First-principles data

Compound & Case & Theory & Remark & Longest intra-adsorbate Ni-N bond length [Å] & Longest intra-adsorbate C-N bond length [Å] & Longest intra-adsorbate Ni-C bond length [Å] & r(C–C) within the adsorbate [Å] \\
\hline
Ni(Me-amd)2 adsorbed on Al/Ni-terminated NiAl(110) precovered with 5.5 C2H5 per nm² & 1.64 nm² cell, Me-amd: N,N'-dimethylacetamidinate & rev-vdW-DF2 & the layer rearranges into a lower form than its reference & 1.90 & 1.44 & 2.35 & 1.50 \\